Q: What does GGA-PBEsol give for orthorhombic Pb4CdTe5 in Immm, orthorhombic (remark: doubtful: the gap is so narrow that the bands may be crossed or inverted)?
A: The calculated energy band gap is 0.0 eV.